Calculated properties

## Ca(NH₃)(H₅BN)₂ (P2₁/c)
r2SCAN+rVV10 results
remark: without LO-TO splitting
maximum zone-center phonon frequency (no LO-TO splitting): 3544 1/cm